First-principles data

- tetragonal strontium hexafluoroaurate(V) (SrAu2F12) in No. 115: SG4 (remark: doubtful: it includes the strain energy of another functional's geometry) formation energy -1.47 eV per atom
- monoclinic TaTiVHfS8 in No. 10: rev-vdW-DF2 formation energy -1.33 eV per atom
- cubic BaVO3 in No. 221: PBEsol (remark: doubtful) formation energy -2.74 eV per atom
- orthorhombic Ag2HgGeO4 in No. 39: vdW-DF-cx (remark: doubtful: it includes the strain energy of another functional's geometry) formation energy -0.74 eV per atom
- tetragonal Pd5AgP in No. 123: revTPSS (remark: doubtful: it includes the strain energy of another functional's geometry) formation energy -0.28 eV per atom
- Ba3LaZn4 in P4/mmm: HSE06 (remark: doubtful: it includes the strain energy of another functional's geometry) formation energy -0.19 eV per atom
- Ga7Bi2 in P-31m: PBEsol formation energy 0.09 eV per atom
- tetragonal Sr5Pt2Sn in No. 140: SevenNet-l3i5 (machine-learned potential) formation energy -0.77 eV per atom
- trigonal Sr2CoZnO2Se2 in No. 156: HSE06 formation energy -1.93 eV per atom
- tetragonal CuTa3Nb2Ru6 in No. 99: SevenNet-l3i5 (machine-learned potential) formation energy -0.29 eV per atom
- monoclinic C4H4O2 in No. 4: r²SCAN+rVV10 formation energy -0.31 eV per atom
- tetragonal SmRuGe in No. 129: r²SCAN (remark: doubtful: it includes the strain energy of another functional's geometry) formation energy -0.67 eV per atom
- monoclinic HfSnSe2Te2 in No. 8: LDA (remark: doubtful: it includes the strain energy of another functional's geometry) formation energy -0.61 eV per atom
- rhombohedral Sr2AuP in No. 160: HSE06 formation energy -0.91 eV per atom
- tetragonal SrZnIn3 in No. 107: LDA (remark: doubtful: it includes the strain energy of another functional's geometry) formation energy -0.36 eV per atom
- RbInBiH in P3m1: PBEsol formation energy -0.23 eV per atom
- LiNbRhGa in F-43m: rSCAN formation energy -0.57 eV per atom
- TiRh3B in Pm-3m: HSE06 (remark: doubtful: it includes the strain energy of another functional's geometry) formation energy -0.71 eV per atom
- hexagonal Cr3AlN2 in No. 194: r²SCAN+rVV10 formation energy -0.54 eV per atom
- rhombohedral Li3MoO3F3 in No. 146: PBEsol formation energy -2.56 eV per atom
- tetragonal Ti8Ru3Ag in No. 123: WC formation energy -0.42 eV per atom
- monoclinic K2Ge2F4ICl in No. 6: PBEsol formation energy -2.00 eV per atom
- Zn4HgS2Te3 in Cm: LAK (remark: doubtful: it includes the strain energy of another functional's geometry) formation energy -0.60 eV per atom
- ZnRh2Se4 in C2/m: r²SCAN formation energy -0.49 eV per atom